crystal  symmetry  method  ΔE<sub>f</sub> [eV atom⁻¹]
Al<sub>2</sub>P<sub>4</sub>SiZn  I-42m  MACE-MPA-0+D3(BJ) (machine-learned potential)  -0.43
Ir<sub>2</sub>SnY  I4/mmm  r2SCAN+rVV10  -0.59